YZrZn10 in Pmmm / r2SCAN / states at the Fermi level: 0.30 per eV per atom